DFT results

DFT (PBE) run on orthorhombic ordered Sr0.5Ca0.5RuO3 (Amm2, No. 38), [010] axis strained by -3%, remaining dimensions unchanged finished: average DOS within approximately ±0.2 eV of the Fermi level = 0.704 states/eV per atom
DFT (PBE) run on rhombohedral ordered InP0.2As0.4Sb0.4 (R3m, No. 160), -3% (0001) biaxial strain (remark: doubtful: the average over energy may be far from the value at the Fermi level itself, and can even change the other way) finished: average DOS within approximately ±0.2 eV of the Fermi level = 0.054 states/eV per atom
MACE-MPA-0 (machine-learned potential) run on rhombohedral OsTaLi2O6 (R3, No. 146) finished: atomic volume = 10.7 Å³/atom
DFT-LDA run on monoclinic ordered Hf0.5Zr0.5I2Cl2 (P2, No. 3) finished: atomic volume = 29.7 Å³/atom